DFT results

## TaPt2S4Se2 (P-3m1), I substituting for Se, 1 in 8
PBE+D3(BJ) results
density of states within about 0.4 eV of the Fermi level: 0.342 states/eV per atom

## orthorhombic VW₂Si₆ (Immm), (110) facet, d_slab = 8.8 Å
r²SCAN results
density of states within about 0.2 eV of the Fermi level: 0.514 states/eV per atom

## trigonal InAlPSb (P3m1)
PBE results
volume: 28.0 Å³ per atom

## cubic In₄AsN₃ (P4̄3m)
GFN1-xTB (tight binding) results
bulk modulus: 70 GPa

## rhombohedral yttrium orthoaluminate (R3̄c), (112̄0) facet, d_slab = 5.3 Å
SevenNet-l3i5 (machine-learned potential) results
surface energy: 1.09 J/m²

## zinc-blende gallium arsenide (F4̄3m), Ga(As)[0] center, supercell of 54 atoms
PBE results
mean outward shift of the defect site's first shell of neighbours: -0.011 Å
largest shift of a host atom: 0.011 Å

## monoclinic ordered Hf₂.₅Zr₀.₅N₂ (Pm)
PBE results
density of states within about 0.4 eV of the Fermi level: 0.394 states/eV per atom
energy of mixing from Hf3N2 and Zr3N2 in the R-3m structure: 1.193 meV/atom

## monoclinic FeCoPdNi (Pm)
PBEsol results
mean distance from Pd to its 12 nearest neighbours: 2.608 Å